Within HISS, the (100) surface of In2PAs [Pmn21] (10.6 Å film) (remark: doubtful: it includes the strain energy of another functional's geometry) is found to have a surface energy σ of 0.68 J/m2.

CaRhSi(101) [P4/nmm] (14.0 Å film) was studied in MACE-MPA-0 (machine-learned potential), where its surface energy σ equals 1.02 J/m2.

Within MS-PBEl, Cu3In(0001) [P63/mmc] (4.3 Å film) (remark: doubtful: it includes the strain energy of another functional's geometry) is found to have a surface energy σ of 1.04 J/m2.

Within MS1, La2Y4Sn3O2(101) [I4/mmm] (13.7 Å film) (remark: doubtful: it includes the strain energy of another functional's geometry) is found to have a surface energy σ of 0.94 J/m2.

BaMgAuGa2(100) [Imm2] (11.1 Å film) was studied in DFT-PBEsol, where its surface energy σ equals 0.92 J/m2.

Within DFT-HSE06, the (100) surface of La5GaSe4 [I4/m] (19.2 Å film) (remark: doubtful: it includes the strain energy of another functional's geometry) is found to have a surface energy σ of 0.84 J/m2.

Within DFT-PBEsol, the (110) surface of AgInHfS3 [Cmcm] (7.0 Å film) is found to have a surface energy σ of 0.52 J/m2.

TiNbNi(010) [Ima2] (12.1 Å film) was studied in DFT-HSE06 (remark: doubtful: it includes the strain energy of another functional's geometry), where its surface energy σ equals 2.38 J/m2.

Co6Cu(001) [C2/m] (7.3 Å film) was studied in DFT-r2SCAN, where its surface energy σ equals 2.72 J/m2.

Within DFT-r2SCAN, the (001) surface of YCoGe2 [Cmcm] (8.2 Å film) (remark: doubtful: it includes the strain energy of another functional's geometry) is found to have a surface energy σ of 1.20 J/m2.

The (10-10) surface of Ta2RuN3 [P-62m] (17.7 Å film) was studied in r2SCAN+SOC, where its surface energy σ equals 3.21 J/m2.

Within DFT-PBEsol, La6In2N(111) [Fm-3m] (5.8 Å film) is found to have a surface energy σ of 0.79 J/m2.

Ti3MoCo2(101) [P4/mmm] (8.6 Å film) was studied in DFT-HSE06 (remark: doubtful: it includes the strain energy of another functional's geometry), where its surface energy σ equals 2.69 J/m2.

Within DFT-PBEsol, Cs3TaO4(100) [I-42m] (12.2 Å film) is found to have a surface energy σ of 0.23 J/m2.

Within DFT-HSE06, AuIn8Bi2(001) [C2/m] (14.5 Å film) (remark: doubtful: it includes the strain energy of another functional's geometry) is found to have a surface energy σ of 0.27 J/m2.

Within r2SCAN+D3(BJ), the (010) surface of Na3BiO4 [P2/c] (13.4 Å film) (remark: doubtful: it includes the strain energy of another functional's geometry) is found to have a surface energy σ of 0.90 J/m2.

Within SCAN+rVV10, the (11-20) surface of GaAlAs2 [P-3m1] (11.2 Å film) (remark: doubtful: it includes the strain energy of another functional's geometry) is found to have a surface energy σ of 0.57 J/m2.

Ba2Sr2Ca3(001) [P-1] (17.4 Å film) was studied in DFT-HSE06 (remark: doubtful: it includes the strain energy of another functional's geometry), where its surface energy σ equals 0.43 J/m2.

Within PET-OMat-S (machine-learned potential), the (010) surface of Al5As2Sb3 [Cm] (8.4 Å film) is found to have a surface energy σ of 0.57 J/m2.

TiIrCoGe(100) [I-4m2] (3.8 Å film) was studied in DFT-r2SCAN, where its surface energy σ equals 2.03 J/m2.

TaCuGe(001) [Pnma] (14.7 Å film) was studied in PET-OMAD-S (machine-learned potential), where its surface energy σ equals 1.99 J/m2.

Within r2SCAN+SOC, LaY5Al4(110) [P4/mmm] (10.0 Å film) (remark: doubtful: it includes the strain energy of another functional's geometry) is found to have a surface energy σ of 1.06 J/m2.

ScZrNi2(110) [Fm-3m] (6.7 Å film) was studied in DFT-r2SCAN, where its surface energy σ equals 1.49 J/m2.

Within optB88-vdW, RuPdP(110) [F-43m] (5.9 Å film) is found to have a surface energy σ of 1.74 J/m2.